Calculated properties

According to r2SCAN+U, Cu1 O5 Pd4 in Cccm, #66 has a shear modulus of 39 GPa and a Young's modulus of 109 GPa.
According to a learned potential, harmonic, on a structure that the potential relaxed and DFT didn't, TaN (tantalum mononitride) in P-62m, #189 has a lowest optical phonon at Γ (negative if imaginary) by a learned potential of 149 cm⁻¹, a highest phonon at Γ without the LO shift by a learned potential of 706 cm⁻¹, a lowest phonon among the waves that double the cell (negative if imaginary) by a learned potential of 105 cm⁻¹, a most imaginary phonon (negative, or 0 if there is none) by a learned potential of 0 cm⁻¹, a top of the phonon spectrum by a learned potential of 717 cm⁻¹ and a mean phonon frequency by a learned potential of 405 cm⁻¹.